Simulation summary

## surface-bound OH on silicon-terminated TaSi$_{2}$(10-12)
rev-vdW-DF2 results
shortest O–Si bond length between adsorbate and surface: 1.76 Å
shortest O–Ta bond length between adsorbate and surface: 2.28 Å
adsorbate O–H bond length: 0.97 Å